First-principles data

At the r2SCAN level, the (110) surface of MgHgCd2S4 (I-42m) shows a surface energy γ of 0.46 J m-2. At the r2SCAN+rVV10 level, the (10-11) surface plane of hexagonal hafnium gallium nitride (Hf2GaN) (P6_3/mmc) shows a surface energy γ of 2.06 J m-2. According to r2SCAN, the (111) surface of CaCoSi2 (P21/m) (no spin) has a surface energy γ of 1.30 J m-2. According to r2SCAN, the (10-11) surface plane of hexagonal intermetallic PrPtIn (P-62m) has a surface energy γ of 1.17 J m-2. At the r2SCAN+rVV10 level, the (11-26) surface of HgIn4As4Se (R3m) (remark: perhaps lowered by a distortion) shows a surface energy γ of 0.76 J m-2. According to r2SCAN, the (0 1 0) surface plane of monoclinic copper magnesium indium sulfide (Cu2MgIn2S5) (Cm) has a surface energy γ of 0.58 J m-2. At the r2SCAN level, the (0001) surface plane of rhombohedral rubidium yttrium sulfide (RbY3S4) (R-3m) shows a surface energy γ of 0.46 J m-2. According to r2SCAN, the (310) surface of Mg2CdSeS2 (Cmc21) has a surface energy γ of 0.51 J m-2.